Na2SiS3 (space group Cmc2_1, #36) by r²SCAN (remark: without LO-TO splitting) → highest zone-center phonon 579 cm⁻¹
La4O4Se3 (space group Amm2, #38) by r²SCAN (remark: without LO-TO splitting) → highest zone-center phonon 471 cm⁻¹
TaO2F (space group Cc, #9) by r²SCAN (remark: without LO-TO splitting) → highest zone-center phonon 1041 cm⁻¹
alpha-quartz BeF2 (space group P3_121, #152) by r2SCAN+rVV10 (remark: without LO-TO splitting) → highest zone-center phonon 883 cm⁻¹